## Br-doped wurtzite CdSe (P6₃mc) with Br on 2.78% of the Se sites (4.9×10²⁰ cm⁻³), ordered doping with neutral centers, lattice parameters constrained to undoped r2SCAN+rVV10 values, excluding spin-orbit coupling
HSE06 on r2SCAN geometries results
remark: this method missed its lab check
computed E_g(doped) − E_g(undoped), taken between host-like band edges: -0.056 eV

## amorphous In-Ga-Zn oxide (In:Ga:Zn = 1:3:6), H atom (neighbours Zn at 1.65 Å (which has 4 O), Zn at 1.70 Å (3 O); nearest O at 2.32 and 2.54 Å) at interstitial H (charge -1; as H on metal; nearest metals Zn at 1.7 Å, Zn at 1.7 Å, Ga at 2.9 Å, Zn at 3.1 Å and Ga at 3.4 Å)
LAK on r2SCAN geometries results
remark: such values missed their lab check, which had only other elements; a learned potential made the glass; usually not the lowest form at this charge; the sign means little, as η is near 1
electric quadrupole coupling constant C_Q of the ²H nucleus: 0.043 MHz
η_Q: 0.98

## Zn7MgSe8 in F-43m, no. 216, Ir_Zn, ordered alloy, Wyckoff position 4b, coordinated by 4 Se at an average distance of 2.47 Å
HSE06 results
ZPL (e⁻ capture at q = +1): 1.81 eV
relaxation energy for electron capture in charge state +1: 0.31 eV
mean energy of the phonons coupled to electron capture by a center of charge +1: 24 meV
lower bound on the Huang–Rhys factor S for electron capture in charge state +1: 12.6
configuration-coordinate crossing-point barrier for electron capture by the +1 charge state: 1.82 eV
PL peak position for radiative electron capture by the +1 charge state: 1.50 eV

## β-Ga2O3 in C2/m, F on O's site next to Zn on Ga's site, charge +1, spin 1/2, on the Ga site with 4 O at a mean 1.84 Å and the O site with 3 Ga at a mean 1.91 Å, about C1 symmetry, nucleus: Ga with 6 O at 1.92 to 2.07 Å, 2.03 Å from the atom with the most spin
DD-PBE0 on HSE06 geometries results
remark: the sign means little, as η is near 1
nuclear quadrupole coupling constant (NQCC) of gallium-69: 11.1 MHz

## added oxygen atom in amorphous VN, begun with parallel moments, mean over cells, no tunneling
RPBE + harmonic transition-state theory on rescaled PBEsol geometries and vibrations results
remark: not checked against measurements; a most stable site has a host atom moved to another place, and a lower one may have been missed; the magnetic state may change with the impurity at a site; the glass itself settled at a site, which makes this unsure; mostly host atoms move at a saddle, so the prefactor is poor; leaves out a cell with no converged saddle; for H in metallic glasses such barriers are mostly above the measured ones; a learned potential made the glass; may be off by several orders of magnitude
diffusion coefficient at 25 °C as log₁₀(D/(m²/s)): -50.3
diffusion coefficient at 100 °C as log₁₀(D/(m²/s)): -41.5
diffusion coefficient at 400 °C as log₁₀(D/(m²/s)): -25.9

## a 3-atom Pd cluster on bare RuAl(110), lowest form found, unreacted with the surface
RPBE results
remark: the same calculation in r2SCAN+rVV10 missed its lab check
energy gain per atom on clustering of isolated adatoms (positive if clustering is favorable): 0.02 eV
reaction energy for cluster(N) → cluster(N−1) + isolated adatom, all adsorbed: 0.07 eV
E_b/n relative to isolated gas-phase atoms (positive = bound): 3.28 eV

## initially bare Au(100), after adsorbing 5.9 Cl per nm², removal of one surface atom as Au(g), 1.34 nm² cell
rev-vdW-DF2//r2SCAN+rVV10 results
remark: not checked against measurements; an upper bound
ΔE_removal at the most favorable site found, with any ligands drawn from the surface: 3.65 eV

## perovskite SrZrO3 with 2 N for O and 1 O vacancy in 8 formula units, lowest arrangement found, stress-free, space group P1, pseudocubic axes a ≤ b ≤ c
LDA results
remark: not checked against measurements; the cell is polar, so this may be a frozen ferroelectric's response; includes local shifts around the defects
formal-charge ionic polarization: 4.5 μC/cm²

## H/Ge(100)-(2×1) at 1 ML coverage (one H on each dimerized Ge), band of the rock of CH3 bonded to N (mixed with the rock of CH3 bonded to C; the lower in wavenumber of 2 such; 2 modes per cell) at the reacting site after the step Ge-H* + Hf(NEtMe)4 → Ge-NEtMe* + HfH(NEtMe)3, 1.3 nm² supercell
r2SCAN+rVV10 results
remark: the product may have lower forms
intensity-weighted centroid of the harmonic frequencies: 1126 1/cm
harmonic freq. (deuterated, H → D): 907 1/cm

## Cl/O/W(110) (7.1 Cl nm⁻² adsorbed after ½ ML O in threefold hollows with 2×1 order), reaction Cl(g) → Cl(surface), surface unit cell of 1.13 nm²
rev-vdW-DF2//r2SCAN+rVV10 results
remark: r2SCAN+rVV10 missed its lab check; a rebuilt layer, which a real surface needn't reach
coverage-averaged reaction energy, 0 → this coverage: -3.36 eV

## LiF in Fm-3m, in tension along [111], other stresses relaxed
r2SCAN results
remark: past the first instability in r2SCAN
separation of the lithium–fluorine neighbours most extended by the load at 17.5% applied tensile strain: 2.108 Å
separation of the lithium–fluorine neighbours most extended by the load at 20% applied tensile strain: 2.128 Å
separation of the lithium–fluorine neighbours most extended by the load at 22.5% applied tensile strain: 2.149 Å
separation of the lithium–fluorine neighbours most extended by the load at 25% applied tensile strain: 2.171 Å
separation of the lithium–fluorine neighbours most extended by the load at 27.5% applied tensile strain: 2.195 Å
separation of the lithium–fluorine neighbours most extended by the load at 30% applied tensile strain: 2.219 Å

## TiCpCl3 adsorbed on Si-terminated C54-TiSi2(111) precovered with 3.7 N(CH3)2 per nm², 1.36 nm² cell
rev-vdW-DF2 results
q_Bader(ads): -0.32 e
work-function difference between the surface with and without the adsorbate: 0.29 eV
highest adsorbate normal-mode frequency (harmonic approximation): 3165 1/cm

## rock salt GaN with P on 2.08% of the anion sites, Ga48PN47 supercell, zero stress
r2SCAN+rVV10 results
effective coordination number of gallium: 5.9
d_mean(Ga), bond length: 2.112 Å
effective coordination number of nitrogen: 5.9
d_mean(N), bond length: 2.110 Å
effective coordination number of phosphorus: 6.0
d_mean(P), bond length: 2.284 Å

## N at an O vacancy near the interface of amorphous Al2O3 with ZnO(11-20), located in ZnO, interface 1 at a distance of 0.5 Å
HISS results
remark: one site in one model; includes a wider rearrangement of the stack; the same calculation in HSE06 missed its lab check
energy of the +3/-1 transition level relative to the valence-band edge of ZnO: 1.69 eV

## reaction Co(acac)2* → Co(CH3C(O)CHC(CH2)O)(acac)* + H* on Co/Si-terminated CoSi(100) precovered with 10.2 H per nm², 1.56 nm² cell, acac: acetylacetonate
harmonic transition-state theory on r2SCAN+rVV10//rev-vdW-DF2 results
remark: the same calculation in rev-vdW-DF2 missed its lab check on clean surfaces' barriers; the slab's lower magnetic state isn't used; may be too fast, as any rise to the separated fragments isn't counted; may be bound too weakly, as this method favours another spin
log10(k_1/s⁻¹), forward step, T = 200 °C: -1.5
log10(k_1/s⁻¹), forward step, T = 300 °C: 0.8
log10(k_1/s⁻¹), forward step, T = 400 °C: 2.5
log10 of the reactive sticking probability at 300 °C, assuming no blocking by the layer: -7.0

## amorphous In-Ga oxide (In:Ga = 1:5), H atom (neighbours Ga at 1.54 Å (which has 3 O), Ga at 2.02 Å (3 O); nearest O at 2.39 and 2.56 Å) at an O vacancy holding one H (charge -1; as H on metal; the missing O was bonded to 1 In and 2 Ga; nearest metals Ga at 1.6 Å, Ga at 2.0 Å, In at 2.2 Å, Ga at 3.3 Å and Ga at 3.3 Å)
r2SCAN results
remark: such values missed their lab check, which had only other elements; a learned potential made the glass; metals trap two of the electrons, and in HSE06 such forms are almost never as stable as charge +1
electric quadrupole coupling constant C_Q of the ²H nucleus: 0.097 MHz
η_Q: 0.04

## uncovered (111) face of iridium, C atom (bonded to O and 2 C, and to Ir of the surface; C-O 1.44 Å, C-C 1.50 to 1.51 Å, C-surface Ir 2.18 Å; one of 2 alike) of intact adsorbed Ir(acac)3, coverage = 0.63/nm2
r2SCAN+rVV10 results
z coordinate relative to the highest non-hydrogen atom of the slab without adsorbate: 2.1 Å

## (-111)-oriented monoclinic HfO2 after surface hydroxylation (2.3 × 10¹⁴ terminal and 2.3 × 10¹⁴ bridging OH groups/cm²), W atom (in C5O5W; bonded to 5 C, and to O of the surface) of the adsorbed product of the step W(CO)6 → W(CO)5* + CO, coverage = 0.76/nm2
PBEsol ΔSCF on r2SCAN+rVV10 geometries results
remark: its lab check passed, but had no case like this; its calibration, in a metal, may not carry over; the product may have lower forms; less sure for a transition metal in a compound
BE(W 4f7/2) relative to E_vac of the surface prior to adsorption (single-line experimental calibration): 36.71 eV

## zinc-blende AlAs in F-43m, C on As's site, charge -1
PBEsol (partly with r2SCAN force constants) + T-matrix results
remark: not checked against measurements; the defect's scattering is probably a little low; a charged defect's resonance can depend on the cell's size
lowest resonance frequency of phonon scattering from scattering phase shifts, sharp and broad resonances alike: 4.2 THz

## S_O near the a-HfO2/monolayer MoS2 interface, 3-coordinated site (all Hf) in amorphous HfO2, 5.5 Å away from interface 2
HSE06+D3(BJ) results
remark: one site in one model; a metastable level; not converged with the cell's size; its depth differs with its charge; this method missed its lab check
defect level (+3/+2) above E_V of a-HfO2: 1.62 eV
thermodynamic transition level (+3/+2), energy below the conduction band minimum of amorphous HfO2: 3.94 eV

## cubic diamond (carbon), O_C, μ_tot(q = +1) = 1 μB, μ_tot(q = 0) = 0 μB
HISS results
remark: the spin is unsure; may be a broken-symmetry spin state; the carrier changes its orbital on the way; from an extrapolated curve; such barriers missed their lab check, and real ones can be far lower
classical electron trapping barrier from configuration-coordinate potential energy curves, defect charge +1 before capture: 1.59 eV

## germanium monotelluride in R3m, no. 160, polar rhombohedral, (10-11) plane sheared in the [-12-10] direction, all other stresses relaxed to zero
PBEsol results
remark: not checked against measurements; the functionals may not fail in the same way; the crystal gives way abruptly
engineering shear strain at peak shear stress: 3.5 %

## S adatom on bare InAs(110)
transition-state theory on rev-vdW-DF2 with r2SCAN+rVV10's prefactor results
remark: the same calculation in r2SCAN+rVV10 missed its lab check on barriers
adatom hop rate per path along the easy diffusion direction at 25 °C: 0.13 s⁻¹
adatom hop rate per path along the easy diffusion direction at 100 °C: 75 s⁻¹
adatom hop rate per path along the easy diffusion direction at 250 °C: 110000 s⁻¹
adatom hop rate per path along the easy diffusion direction at 400 °C: 6.2e+06 s⁻¹

## low-density amorphous SiO2 network, reaction Si-O + HCl → Si-Cl + H-O of one molecule with one Si-O bond, unreacted host alone, at one 1.62 Å bond selected for a low saddle-point energy, between the attacked Si (bonded to 4 O) and the leaving O (bonded to 2 Si, bond angle 123°)
r2SCAN+rVV10 results
remark: the glass is a bond-switching model
net charge on the attacked Si by Bader partitioning: 3.26 e
net atomic charge of the leaving O from Bader analysis: -1.62 e

## reaction Ru(CH3)(Cp)* → Ru(CH3)* + (Cp)* on Ru(0001)
harmonic transition-state theory on optB88-vdW//rev-vdW-DF2 results
remark: the same calculation in rev-vdW-DF2 missed its lab check on barriers; an adsorbate's ring lies on the surface, and has nearly left its metal; DFT didn't follow the whole path
log10(k_1/s⁻¹), forward step, T = 200 °C: 9.0
log10(k_1/s⁻¹), forward step, T = 300 °C: 9.7
log10(k_1/s⁻¹), forward step, T = 400 °C: 10.2

## elementary step CoH(PF3)4* → Co(PF3)4* + H* on the Si-terminated (111) surface of CoSi2 at a preadsorbed Si coverage of 6.1 nm⁻², 1.49 nm² surface supercell
optB88-vdW//rev-vdW-DF2 results
remark: the same calculation in rev-vdW-DF2 missed its lab check on clean surfaces' barriers; the barrier may be too low, as DFT didn't follow the whole path; the clean surface's cell may differ in width
coverage-induced shift of the transition-state energy from its clean-surface value, both relative to the gas phase: -0.66 eV

## gaseous Nb(SH)2, name: bis(sulfanyl)niobium
G0W0@ωB97X-D3(BJ)//ωB97X-D3(BJ) results
remark: not checked against measurements
binding energy of the occupied level numbered 1 from the HOMO, degenerate sets counted once: 7.8 eV
binding energy of the occupied level numbered 2 from the HOMO, degenerate sets counted once: 7.9 eV
binding energy of the occupied level numbered 3 from the HOMO, degenerate sets counted once: 8.0 eV
binding energy of the occupied level numbered 4 from the HOMO, degenerate sets counted once: 9.9 eV
binding energy of the occupied level numbered 5 from the HOMO, degenerate sets counted once: 9.9 eV
binding energy of the occupied level numbered 6 from the HOMO, degenerate sets counted once: 10.2 eV

## a regular Ge-Ge bond with added 2 H near the interface of nitrided GeO2 on Ge(001), 1.1 Å into the Ge from interface 2
HISS results
remark: one site in one model; its rebonding leaves an atom further out short of a bond; not checked against measurements
binding energy of 2 H relative to free atoms (positive = bound), in charge state +1 before and after: 5.08 eV

## Ga3AlP4 in P-43m, Cl on P's site, an ordered alloy
HSE06 results
remark: may be too deep; a charge may not be stable; a less sure level
double donor level (+2/+1) above E_v: 1.61 eV
double donor level (+2/+1) below E_c: 0.67 eV
donor level (+1/0) above E_v: 1.66 eV
donor level (+1/0) below E_c: 0.63 eV

## zinc-blende gallium(III) arsenide, (V_Ga + B_Ga) complex, charge 0, spin 3/2, about Cs symmetry, nucleus: As with 3 Ga at 2.45 to 2.46 Å, 4.33 Å from the atom with the most spin
HSE06 results
remark: the ground state is unsure; the isotropic part lacks core polarization; in a test radical the isotropic part was over 25% off the all-electron value
A_iso(⁷⁵As): 112 MHz
⁷⁵As anisotropic HFCC (A∥ − A_iso)/2: 60.6 MHz

## amorphous In-Zn oxide (In:Zn = 1:2), In atom (bonded to 5 O at 2.04 to 2.28 Å), defect-free, quenched sample 5
r2SCAN with semicore states results
remark: such values missed their lab check, which had only other elements; a learned potential made the glass; the sign means little, as η is near 1
¹¹⁵In nuclear quadrupole coupling constant (C_Q): 305 MHz

## the reaction AlI3* → AlI2* + I* on Al/Sc-terminated Al3Sc(111) precovered with 2.5 acac per nm², 2.03 nm² cell, acac: acetylacetonate
optB88-vdW//rev-vdW-DF2 results
remark: the same calculation in rev-vdW-DF2 missed its lab check on clean surfaces' barriers; the layer rearranges into a higher form than its reference, and a lower one may exist; any barrier to entering the layer is left out
energy of the activated complex relative to the reactant in the gas phase: -1.62 eV